First-principles data

Calculations on VLa₂LiO₆ (space group R3̄) with DFT (r2SCAN) yield a ΔH_f of -3.2 eV/atom. With DFT (r2SCAN), we obtain for double perovskite IrCoSr₂O₆ (space group I4/m) a mean atomic volume of 12 Å^3/atom.